Computed values

According to RPBE on r2SCAN geometries, diffusion of interstitial molybdenum in hafnium nitride (space group Fm-3m) (remark: not checked against measurements) has a migration barrier (in all three dimensions) of 1.39 eV and a solution energy at the highest saddle (against bulk Mo) of 11.40 eV.